DFT results

1. MgAl2Te4 [I-4], (100) surface, against: water: band alignment (HSE06, as a correction to r²SCAN+rVV10) (remark: about 0.4 eV less on a face of like energy) VBM offset below the O₂/H₂O redox level at pH 7 (HSE06) 1.44 eV
2. BaSrZnTeO6(101) [P4/nmm, No. 129]: band alignment (HSE06, as a correction to r²SCAN+rVV10) (remark: about 1.6 eV more on a face of like energy) VBM offset below the O₂/H₂O redox level at pH 7 (HSE06) 0.67 eV
3. Mg3CdTe4 [Pmn21], (010) surface, against: water: band alignment (HSE06, as a correction to r²SCAN+rVV10) (remark: about 0.4 eV less on a face of like energy) VBM offset below the O₂/H₂O redox level at pH 7 (HSE06) 1.03 eV